An H atom (neighbours In at 1.86 Å (which has 4 O), Zn at 1.94 Å (3 O), In at 2.28 Å (5 O); nearest O at 2.55 and 2.58 Å) at an O vacancy holding two H (charge 0; as two H on metals; the missing O was bonded to 3 In and 1 Zn; nearest metals In at 2.0 Å, In at 2.2 Å, In at 2.3 Å, Zn at 3.1 Å and Ga at 3.6 Å) in amorphous In-Ga-Zn-O (In:Ga:Zn = 2:1:1) was studied in DFT-r2SCAN (remark: such values missed their lab check, which had only other elements; a learned potential made the glass), where its C_Q (e²qQ/h) of ²H equals 0.051 MHz and its asymmetry parameter of the nuclear quadrupole interaction equals 0.29.
Within HSE06 (partly with r2SCAN force constants) + T-matrix and Boltzmann transport, the S_{As} defect in zinc-blende gallium arsenide (+1 charge state, 1 × 10²⁰ defects per cm³, excluding phonon scattering by free carriers) (remark: the same calculation in r2SCAN missed its lab check on dopants that give free carriers; the defect's scattering is probably a little low) is found to have a LTC at room temperature with the defect modelled solely by changes in interatomic force constants of 41.1 W/(m K).
Within ωB97M-V//PBE0-D3(BJ), the gas-phase reaction Zr(NMe2)3(OH) → Zr(NMe2)3 + OH (remark: not checked against measurements) is found to have a bond dissociation enthalpy at 298 K of 534.5 kJ/mol, a reaction free energy at 298 K and 1 bar of 498 kJ/mol, a reaction free energy at 500 K and 1 bar of 472 kJ/mol and a reaction free energy at 700 K and 1 bar of 447 kJ/mol.
Within PBEsol + non-self-consistent spin-orbit coupling on rescaled r2SCAN geometries, a freestanding NW (wire axis ∥ [110], D = 0.48 nm) of WSi2 (tungsten disilicide) in I4/mmm (6 atoms per unit cell, composition W2Si4) (remark: partly reconstructed from the ideal cut; run without spin, though it may be magnetic) is found to have a N(EF) of 0.513 states/(eV atom).
The reaction Hf-O + HBr → Hf-Br + H-O of one molecule with one Hf-O bond in HfO2 in the amorphous state (attack on the Hf of an HfO7 unit at one 1.92 Å bond chosen for a low saddle point, leaving O shared by 2 Hf with a bridging angle of 113°) was studied in r2SCAN on r2SCAN+rVV10 geometries (remark: the same calculation in r2SCAN+rVV10 missed its lab check on reaction energies; a learned potential made the glass; other bonds change too; the search is unsure in glasses with a metal; the molecule falls apart with no barrier; the attacked bond doesn't fully break), where its reaction energy relative to the gas-phase molecule and the pristine glass (negative = exothermic) equals 0.26 eV.
A Si atom (bonded to 3 O at 1.62 to 1.63 Å and 1 Si at 2.50 Å; 1.3 Å from the defect's centre; 4.0 Å into the amorphous SiO2 from the interface) at an O vacancy (charge 0; 3.0 Å into the amorphous SiO2 from the interface) in a stack of amorphous SiO2 on amorphous InGaZnO4 was studied in DFT-HSE06 (remark: one small model of the interface), where its Si IAO charge (ground state) equals 1.40 e.
the fragmentation of gaseous SbHBr⁺ to SbH⁺ and a neutral Br atom was studied in ωB97M-V//ωB97X-D3(BJ) (remark: not checked against measurements), where its energy of dissociation at 0 K equals 2.80 eV.
the gas-phase dissociative ionization e⁻ + ZnCl2(NCMe) → ZnCl2 + MeCN⁺ + 2 e⁻ (NCMe: acetonitrile) was studied in r2SCAN-D4//ωB97X-D3(BJ) (remark: not checked against measurements), where its thermochemical threshold at 0 K equals 12.33 eV.
The H_{i}–As_{N} complex in alpha-gallium nitride (charge +1, Cs symmetry, local vibrational mode: the highest of 4, mainly a stretch of N-H) was studied in DFT-r2SCAN, where its H→D isotope shift of the defect's harmonic vibrational frequency equals -846.0 1/cm, its H/D wavenumber ratio in the harmonic approximation on deuteration of the defect equals 1.369 and its change in harmonic vibrational frequency upon ¹⁵N labeling of one ¹⁴N located 1.03 Å from the H of the defect equals -6.7 1/cm.
Within HSE06 on r2SCAN geometries, an In atom (neighbours O at 2.02, 2.06, 2.15, 2.22 and 2.53 Å; nearest metal Ga at 2.98 Å; 3.55 Å from the defect) at interstitial H (charge +1; as a hydroxyl; nearest metals Ga at 2.3 Å, Ga at 2.5 Å, Zn at 2.6 Å, In at 2.7 Å and Zn at 3.2 Å) in amorphous In-Ga-Zn-O (In:Ga:Zn = 2:2:1) (remark: such values missed their lab check, which had only other elements; a learned potential made the glass; the sign means little, as η is near 1) is found to have a ¹¹⁵In nuclear quadrupole coupling constant (C_Q) of -396 MHz and an asymmetry parameter of the nuclear quadrupole interaction of 0.90.
Lu-doped wurtzite GaN with Lu on 4.17% of cation sites (zero stress, single Ga46Lu2N48 SQS, monodomain state) was studied in DFT-r2SCAN (remark: the same calculation in r2SCAN+rVV10 missed its lab check), where its piezoelectric modulus d33 equals 3.0 pm/V, its piezoelectric modulus d31 equals -1.5 pm/V, its piezoelectric modulus d15 equals -3.1 pm/V and its effective piezoelectric coefficient d33,f of a clamped film along c equals 2.19 pm/V.
The reaction As (second layer) + Ge (top layer) → As (top layer) + Ge (second layer) (direct exchange between the top two layers; the two bonded atoms swap places directly, with no adatom or vacancy to help) on clean Ge(001)-2×1 (2.56 nm² cell) was studied in transition-state theory on r2SCAN+rVV10 (remark: not checked against measurements), where its base-10 logarithm of the barrier-crossing rate constant in s⁻¹ at 300 °C equals 1.9, its base-10 logarithm of the barrier-crossing rate constant in s⁻¹ at 400 °C equals 3.6 and its base-10 logarithm of the barrier-crossing rate constant in s⁻¹ at 500 °C equals 4.9.
the gas-phase reaction CoCp2 → CoCp + Cp was studied in a collision-limit estimate on ωB97M-V//PBE0-D3(BJ) with Lindemann falloff (remark: not checked against measurements; unsure, as CCSD(T) disagrees; a ground state's spin is unsure), where its upper-limit log10 k (k in s⁻¹) at 300 °C with 100 Pa of N2 as bath gas equals -11.6.
N on O's site in amorphous InGaZnO4 (cooled at 270 K/ps) (at an O site originally bonded to Zn at 2.00 Å, Zn at 2.00 Å, In at 2.09 Å, Ga at 2.26 Å) was studied in DFT-HSE06 (remark: a learned potential made the glass; not checked against measurements, and a related check on crystals missed; a single hole may be bound too weakly; one site in one model), where its (0/−) acceptor level below the conduction band equals 0.46 eV and its (0/−) acceptor level above the valence band equals 1.82 eV.
the cobalt–lanthanum neutral-atom pair in isolation (for the lowest-energy unrestricted determinant found) was studied in scalar-relativistic r2SCAN (remark: spin-contaminated, so the true ground state's may differ), where its number of excess majority-spin electrons at a distance of 0.6 Å equals 0.00, its number of excess majority-spin electrons at a distance of 1.4 Å equals 0.00, its number of excess majority-spin electrons at a distance of 1.5 Å equals 0.00 and its number of excess majority-spin electrons at a distance of 1.6 Å equals 0.00.
Within CCSD(T)//ωB97X-D3(BJ), ion-pair production in the gas phase (e + SeF4 → SeF3⁺ + F⁻ + e) (remark: not checked against measurements) is found to have a thermochemical threshold at 0 K of 9.28 eV.
The reaction Hf(NMe2)4 → C8H23HfN4* + H* (by C-H scission; Hf(NMe2)4 = tetrakis(dimethylamido)hafnium) at a full inhibitor layer of benzaldehyde (bound by benzaldehyde → C7H5O* + ½ H2; 2.0 per nm²), less one molecule per cell, on W (110), bare (surface cell area 1.48 nm², p = 10 Pa) was studied in transition-state theory on rev-vdW-DF2//r2SCAN+rVV10 (remark: not checked against measurements; with estimated vibrations), where its Arrhenius Ea of the reaction from the adsorbed state at 250 °C equals 0.69 eV, its common logarithm of the forward reaction rate coefficient (per second, from the adsorbed state) at 250 °C equals 6.5, its decadic logarithm of the reverse reaction rate constant, k in s⁻¹, at 250 °C equals -0.3 and its log10 of the reactive sticking probability at 250 °C equals 0.0.
Within DFT-PBEsol, tetragonal (P42/nmc) Hf0.5Zr0.5O2 with Y on 12.5% of the cation sites, Ce on 6.25% of the cation sites and compensating vacancies on 3.12% of the O sites (stress-free, one quasi-random Hf13Zr13Y4Ce2O62 cell) (remark: not checked against measurements; the tetragonal cell is distorted, and is tetragonal only on average; nearer to cubic than to tetragonal) is found to have a ⟨ε∞⟩ of 5.39.
Within r2SCAN-D4//PBE0-D3(BJ), the gas-phase reaction Al(OiPr)3 → Al(OiPr)2 + OiPr (remark: not checked against measurements) is found to have a bond dissociation enthalpy at 298 K of 458.1 kJ/mol.
Pca21-phase ZrO2 doped with 6.25% La and 6.25% Al (cation-site basis) and containing 3.12% compensating O vacancies (O-site basis) (zero stress, one Zr28La2Al2O62 special quasirandom structure (SQS)) was studied in r2SCAN+rVV10 (remark: the polar phase is strongly distorted), where its calculated density equals 5.842 g/cm³ and its effective IR-active phonon frequency equals 249 1/cm.
Within ωB97X-D3(BJ), gaseous YCl2(OMe)⁺ (doublet, cation of: dichloro(methoxo)yttrium) is found to have a centre-to-ligand Y–Cl distance of 2.371 Å, a distance between Y and O of 2.266 Å, an angle subtended at Y by two Cl atoms of 117 degrees, a smallest Cl–Y–O bond angle of 98 degrees and a widest Cl–Y–O angle of 100 degrees.
Within r2SCAN+rVV10, rock salt AlN with In on 4.17% of the cation sites (stress-free, one quasi-random Al46In2N48 cell) is found to have an ECN of Al of 6.0, a mean bond length around Al of 2.027 Å, an ECN of In of 6.0, a mean bond length around In of 2.152 Å, an ECN of N of 5.9 and a mean bond length around N of 2.030 Å.
the decomposition of the CoO adsorbate to Co and O adatoms on cobalt (0001) was studied in rev-vdW-DF2 (remark: the saddle has no imaginary mode on a rigid slab), where its d(Co–O) at the transition state for the bond being cleaved equals 2.39 Å, its total net Bader charge of the adsorbed species in the TS geometry equals -0.73 e and its zero-point energy contribution to the forward activation barrier equals 0.00 eV.
Within PBEsol ΔSCF on r2SCAN+rVV10 geometries, an S atom (bonded to 4 F, and to 2 Rh of the surface) of intact adsorbed SF4 on bare Rh(111) (coverage 1.01 per nm²) (remark: not checked against measurements) is found to have a S 2p3/2 BE shift from S with 4 bonded F neighbors in SF4 vapor (WF of the adsorbate-free surface added) of -5.13 eV.